Calculated properties

formula; symmetry; functional; frequency of the lowest Γ-point optical mode (negative values denote imaginary frequencies) [cm-1]; average κ_L at 300 K [W/m·K]; κ_L (⊥ c, 300 K) [W/m·K]; phonon thermal conductivity along the c-axis at 300 K [W/m·K]; Tr(κ_L)/3 at 300 K with zero isotopic mass variance [W/m·K]
CaMg2As2; P-3m1; PBEsol; 110.6; 5.951; 6.228; 5.397; 6.019